Formula	Case	Functional	Remark	Bond length d(O-Hf) [Å]	Surface–adsorbate O–S bond length [Å]	H···A contact length of the accepted hydrogen bond (D = O) [Å]
(-111)-oriented monoclinic HfO2 after surface hydroxylation (2.3 × 10¹⁴ terminal and 2.3 × 10¹⁴ bridging OH groups/cm²)	surface O atom (bonded to Hf, and to S of the adsorbate; accepting an H bond from O; 0.2 Å above the adsorbate-free surface's top heavy atom) beside reacted SOCl2 (split into ClOS (on Hf and O) and Cl (on Hf)), coverage 0.76 per nm²	r²SCAN+rVV10	other products may be lower	2.37	1.50	1.74